Calculated properties

optB88-vdW//r2SCAN+rVV10 predicts that the reaction Hf(OiPr)4 → C12H27HfO4* + H* (by C-H scission; Hf(OiPr)4 = tetraisopropoxohafnium) at a full inhibitor layer of aniline (bound by aniline → C6H6N* + ½ H2; 5.4 per nm²) on bare Cu(111) (1.48 nm² cell) (remark: not checked against measurements; a surface atom is drawn up, over an unknown barrier; the inhibitors move aside, over an unknown barrier) has a reaction energy with the products still adsorbed, referenced to the separated reactants of 0.96 eV. RPBE//rev-vdW-DF2 predicts that the reaction Ru(EtCp)(dmpd)* → Ru(CH3C(CH2)CC(CH2)CH3)(EtCp)* + H* on Ru(10-11) (dmpd: 2,4-dimethylpentadienyl) (remark: this method puts whole depositions too far uphill) has an energy of reaction with all species adsorbed separately of -2.33 eV. RPBE//rev-vdW-DF2 gives the reaction H2* → 2 H* on Ir(111) precovered with 2.5 (MeCp) per nm² (supercell area of 1.61 nm²) (remark: not checked against measurements) an energy of reaction with all species adsorbed separately of -0.44 eV. optB88-vdW//rev-vdW-DF2 predicts that the reaction HMe-amd* → Me-amd* + H* on Al/Ni-terminated NiAl(110) (HMe-amd: N,N'-dimethylacetamidine, Me-amd: N,N'-dimethylacetamidinate) (remark: not checked against measurements) has an energy of reaction with all species adsorbed separately of -0.39 eV. r2SCAN+rVV10//rev-vdW-DF2 gives the reaction ScBr* → Sc* + Br* on Al/Sc-terminated Al3Sc(111) (remark: this method puts whole depositions too far uphill) an energy of reaction with all species adsorbed separately of 1.03 eV. ωB97M-V//r2SCAN+rVV10 gives the reaction O-Hf(C5H5)(NMe2)2* + OH → O-Hf(C5H5)(NMe2)(OH)* + NMe2 (ligand's substitution by a radical; following O-H* + HfCp(NMe2)3 → O-Hf(C5H5)(NMe2)2* + HNMe2; the grafted Hf is bonded to one O of the surface) on α-cristobalite SiO2(101) with 4.9 single silanols per nm² (1.63 nm² cell) (remark: not checked against measurements) an energy of the separated products relative to the separated reactants of -1.64 eV. optB88-vdW//rev-vdW-DF2 gives dissociation of adsorbed SiH₃I into SiH₂I* and H* on Si-terminated TaSi₂(101̄2) (remark: not checked against measurements) an energy of reaction with all species adsorbed separately of -0.96 eV. optB88-vdW//rev-vdW-DF2 predicts that the reaction Ni(iPr-amd)2* + H* → Ni(iPr-amd)* + HiPr-amd* on Ni/Si-terminated NiSi(111) (HiPr-amd: N,N'-diisopropylacetamidine, iPr-amd: N,N'-diisopropylacetamidinate) (remark: this method puts whole depositions too far uphill) has an energy of reaction with all species adsorbed separately of -2.08 eV. r2SCAN+rVV10//rev-vdW-DF2 gives *CH₂CHC → *CHCHC + *H over Mo(321) (remark: not checked against measurements) an energy of reaction with all species adsorbed separately of -0.44 eV. rev-vdW-DF2//r2SCAN+rVV10 gives the reaction O-H* + HfCl4 → O-HfCl3* + HCl at a full inhibitor layer of trimethoxy(propyl)silane (bound by Si(nPr)(OMe)3 + H* → SiC5H13O2* + CH4O; 2.0 per nm²) on amorphous TiO₂ surface bearing 4.1 OH groups per nm² (surface cell area 1.46 nm²) (remark: not checked against measurements; one patch of a glass that a learned potential made) a reaction energy between isolated reactants and isolated products of -0.84 eV. optB88-vdW//r2SCAN+rVV10 gives the reaction NH2* + Hacac → acac* + NH3 (Hacac = acetylacetone (enol)) on amorphous Si₃N₄, surface groups: 4.3 NH₂/nm² + 4.3 NH/nm² (surface cell area 1.16 nm²) (remark: not checked against measurements; its edge-sharing tetrahedra may be unusually reactive; one patch of a glass that a learned potential made; the slab has a lower form) a reaction energy between isolated reactants and isolated products of -0.56 eV. r2SCAN+rVV10//rev-vdW-DF2 predicts that the reaction Me-amd* → CH3NC(CH3)NCH2* + H* on Al-terminated θ-CuAl2(001) (Me-amd: N,N'-dimethylacetamidinate) (remark: not checked against measurements) has an energy of reaction with all species adsorbed separately of 0.15 eV.